## Rb3HPo [Pm-3m, No. 221]
r²SCAN+rVV10 results
average atomic basin volume of rubidium from Bader analysis: 30.3 Å³
average atomic basin volume of hydrogen from Bader analysis: 15.9 Å³
average atomic basin volume of polonium from Bader analysis: 71.0 Å³

## BiAgTeO6 [P-31c, No. 163]
r2SCAN results
average atomic basin volume of silver from Bader analysis: 18.6 Å³
average atomic basin volume of bismuth from Bader analysis: 13.4 Å³
average atomic basin volume of tellurium from Bader analysis: 8.9 Å³
average atomic basin volume of oxygen from Bader analysis: 14.5 Å³

## CePdP [P63/mmc]
r2SCAN results
average atomic basin volume of cerium from Bader analysis: 19.9 Å³
average atomic basin volume of palladium from Bader analysis: 20.0 Å³
average atomic basin volume of phosphorus from Bader analysis: 21.4 Å³

## AsHSe2 [P-1, No. 2]
r²SCAN+rVV10 results
average atomic basin volume of arsenic from Bader analysis: 20.2 Å³
average atomic basin volume of hydrogen from Bader analysis: 7.2 Å³
average atomic basin volume of selenium from Bader analysis: 30.6 Å³